First-principles data

compound & symmetry & system & functional & result \\
\hline
InPd$_{2}$ & C2/m & neutral missing Pd atom (next to 6 In and 6 Pd), 36-atom supercell & r2SCAN+D3(BJ) & electronic DOS in a window of about ±0.4 eV centered on the Fermi energy 0.328 states/eV per atom \\
Mn4CoPd2Ni & I4/mmm & - & DFT-PBEsol & electronic DOS in a window of about ±0.4 eV centered on the Fermi energy 0.580 states/eV per atom; electron spin polarization in an energy window around E$_{F}$ -3.87 %; Voigt–Reuss–Hill shear modulus 65.46 GPa; E$_{VRH}$ 174.0 GPa; elastic stiffness constant C$_{11}$ 211.0 GPa; elastic stiffness constant C$_{12}$ 147.9 GPa \\